Calculated properties

Task: estimate the r²SCAN on HSE06 geometries result for Cd on In's site next to Cd on In's site in zinc-blende InP (F-43m) (charge -1, spin 1/2, about C2v symmetry, nucleus: Cd with 4 P at 2.54 to 2.60 Å, part of the defect, 2.6 Å from the atom with the most spin, mean of 2 alike) (remark: probably depends on the cell's size; the isotropic part lacks core polarization).
Answer: isotropic part of the hyperfine interaction with cadmium-111 97.2 MHz and axial part (A∥ − a_iso)/2 of the cadmium-111 hyperfine interaction -15.6 MHz